Simulation summary

monoclinic C₃H₂F₆O₄S₂ (P2₁), at 2 GPa by sX-LDA => computed lowest direct band-gap energy E_dir 7.019 eV
triclinic CaS₂O₇ (P1̄) by GGA-PBEsol => mass per unit volume 2.131 g/cm^3, average distance from each atom to its closest neighbor 1.555 angstrom, cell parameter a 5.327 angstrom, length of lattice vector b 7.388 angstrom, cell parameter along the c axis 9.045 angstrom, mean bond length between the Ca site and its 6 nearest neighbours 2.315 angstrom
hexagonal Ti₆SnBi₂ (P6̄2m) by GGA-PBEsol (remark: doubtful: the average over energy may be far from the value at the Fermi level itself, and can even change the other way) => density of states N(E) averaged over approximately EF ± 0.2 eV 0.778 states/eV per atom
trigonal Mg₄Sn₂STe₅ (P3m1) by GGA-PBEsol => density of states N(E) averaged over approximately EF ± 0.4 eV 0.061 states/eV per atom
rhombohedral Pd₃NiSn₂Sb₆ (R3̄), on the lattice of Pd3AuSn2Sb6 by AM05 => computed electronic band gap 0.0 eV
Sn2NbSe2Te4 (P3m1) by r²SCAN+D3(BJ) => volume 28 Å³ per atom
CaF2-type PtAl₂, +2% uniaxial strain along [111] by GGA-PBEsol => density of states N(E) averaged over approximately EF ± 0.2 eV 0.395 states/eV per atom, Fermi velocity averaged over the Fermi surface 9.858 10⁵ m/s, strain energy 3.230 meV/atom, applied uniaxial stress (σ > 0 for tension) 2.794 GPa
Hf7W6O30 (P3) by GGA-PBEsol (remark: doubtful: two programs disagree under PBEsol) => ΔHf -2.7 eV atom⁻¹
orthorhombic Ga₂CrTeO₈ (Cmmm) by LDA+SOC => density of states N(E) averaged over approximately EF ± 0.4 eV 0.206 states/eV per atom, max. atomic spin moment ms 1.935 μ_B, highest atom-resolved orbital moment mL in absolute value 0.021 μ_B
trigonal Ta₃CrAl₂C₂ (P3m1) by PET-OMat-S (machine-learned potential) => volume 14 Å³ per atom
rhombohedral Ba₆MoW₃O₁₈ (R3) by GGA-PBEsol => average electron effective mass 4.33 mₑ
L12 TiCo3 (Pm-3m), +2.4% uniaxial strain along [111] by LDA (remark: doubtful) => strain energy 7.962 meV/atom, applied uniaxial stress (σ > 0 for tension) 9.933 GPa